Computed values

1. Sr2Zr3O8 in C2/m, at 12 GPa: r2SCAN directionally averaged hole effective mass (harmonic mean) 1.940 m₀
2. C4H9N in P21/c, +4.5% shear strain between [100] and [010]: rev-vdW-DF2 (remark: doubtful: the cell may not be fully relaxed) directionally averaged hole effective mass (harmonic mean) 3.311 m₀
3. ilmenite-type zinc metagermanate, sheared by +3% between the [1-100] and [0001] axes: HSE06 (remark: doubtful) directionally averaged hole effective mass (harmonic mean) 2.500 m₀
4. SrBaGeS4 in No. 11, uniaxial [100] strain of -1.6%: PBEsol directionally averaged hole effective mass (harmonic mean) 0.569 m₀, strain-induced change in total energy 0.918 meV/atom, longitudinal stress in uniaxial tension (+) or compression (−) -0.588 GPa